{"compound": "HfZrO4", "space_group": "Pc", "system": "N on O's site next to N on O's site, polar orthorhombic phase, Hf and Zr in alternate (001) planes, charge +3, spin 1/2, on the O site with 2 Hf and 1 Zr at a mean 2.11 Å and the O site with 2 Hf and 2 Zr at a mean 2.19 Å, about C1 symmetry, nucleus: Zr with 5 O at 1.97 to 2.20 Å and 2 N at 2.26 to 2.42 Å, 2.42 Å from the atom with the most spin", "method": "PBEsol on HSE06 geometries", "remark": "the isotropic part is numerically unsure by about 3 MHz; the isotropic part lacks core polarization", "isotropic ⁹¹Zr hyperfine coupling a [MHz]": 15.2}
{"compound": "ZrSiO₄", "space_group": "#141", "system": "Va_{O}-P_{Si} associate, charge 0, spin 1/2, about Cs symmetry, nucleus: Zr with 7 O at 2.15 to 2.29 Å, with the most spin", "method": "HSE", "remark": "hardly checked against measurements for such a metal; much of the isotropic part may be the PAW potential's error; the isotropic part is numerically unsure by about 3 MHz; the orbital term is left out, and may be large; the isotropic part lacks core polarization", "isotropic ⁹¹Zr hyperfine coupling a [MHz]": 39.5}
{"compound": "monoclinic ZrO₂", "space_group": "#14", "system": "N_{O}-Hf_{Zr} associate, charge +2, spin 1/2, on the O site with 3 Zr at a mean 2.09 Å, about C1 symmetry, nucleus: Zr with 7 O at 2.07 to 2.31 Å, 3.15 Å from the atom with the most spin", "method": "PBEsol on HSE06 geometries", "remark": "the isotropic part is numerically unsure by about 3 MHz; the isotropic part lacks core polarization", "isotropic ⁹¹Zr hyperfine coupling a [MHz]": -14.7}
{"compound": "monoclinic HfO2", "space_group": "P21/c", "system": "In on Hf's site next to Zr on Hf's site, charge +1, spin 1, about C1 symmetry, nucleus: Zr with 7 O at 2.04 to 2.22 Å, part of the defect, 2.15 Å from the atom with the most spin", "method": "HSE", "remark": "the isotropic part is numerically unsure by about 3 MHz; the isotropic part lacks core polarization", "isotropic ⁹¹Zr hyperfine coupling a [MHz]": 5.18}
{"compound": "alpha-Al2O3", "space_group": "R-3c", "system": "Ca on Al's site next to Zr on Al's site, charge +1, spin 1/2, about C1 symmetry, nucleus: Zr with 6 O at 2.01 to 2.09 Å, part of the defect, 5.37 Å from the atom with the most spin", "method": "DD-PBE0 on HSE06 geometries", "remark": "the isotropic part is numerically unsure by about 3 MHz; the isotropic part lacks core polarization", "isotropic ⁹¹Zr hyperfine coupling a [MHz]": 0.10}